Formula	Space group	Case	Theory	Remark	Result
rhombohedral Sr₂PAt	R3̄m	At_Sr (q = 0) center, simulation box of 28 atoms	r2SCAN	-	net spin moment of the cell 0.998 μB; largest spin moment on one atom 0.220 μB
tetragonal Ni₂Ir	I4/mmm	Pt_Ir center, x_Pt = 20%	LDA	doubtful	net spin moment of the cell 0.871 μB; largest spin moment on one atom 0.080 μB
rock-salt BaO	Fm-3m	Si substituting for O, 1 in 27	BEEF-vdW	-	net spin moment of the cell 1.998 μB; largest spin moment on one atom 0.456 μB
trigonal Ti₂ZrBa₃O₉	P3̄m1	v_Ti (q = 0) center, simulation box of 30 atoms	PBEsol	-	net spin moment of the cell 4 μB; largest spin moment on one atom 0.544 μB
Co2FeAl	Fm-3m	Pt substituting for Co, 1 in 16	HSE06	-	net spin moment of the cell 41.06 μB; largest spin moment on one atom 3.222 μB
trigonal AlV₂F₉	P3̄m1	Mn_V center, substitution level 1/6	r2SCAN+rVV10	-	net spin moment of the cell 14 μB; largest spin moment on one atom 4.205 μB
trigonal CrRbS₂O₈	P3̄	Se_S center, substitution level 1/6	PBEsol	-	net spin moment of the cell 9 μB; largest spin moment on one atom 2.479 μB
Al7P3AsSb3	R3m	S substituting for P (site 2 of 3), 1 in 9	r2SCAN+D3(BJ)	doubtful	net spin moment of the cell 0.231 μB; largest spin moment on one atom 0.011 μB
monoclinic I	P2/c	Iᵢ (q = 0) center, simulation box of 32 atoms	TASK	doubtful	net spin moment of the cell 1 μB
CoAuF₆	-	Rh_Co center in a sheet, substitution level 1/4	PBEsol	-	net spin moment of the cell 12 μB; largest spin moment on one atom 2.811 μB
hexagonal Ta₄SrO₁₁	P6₃22	Zr_Ta center (site 2 of 2), substitution level 1/8	PBEsol+SOC	-	net spin moment of the cell 1.005 μB; largest spin moment on one atom 0.351 μB; largest orbital moment on one atom, in size 0.002 μB
In2Al3N5	R3m	Er substituting for In (site 2 of 2), 1 in 6	r2SCAN	-	net spin moment of the cell 3 μB; largest spin moment on one atom 2.930 μB